Computed values

crystal & functional & polycrystalline shear wave velocity [km/s] & elastic Debye temperature θ$_{D}$ [K] \\
\hline
cubic barium chloride & PBE+D3(BJ) & 1.858 & 194.9 \\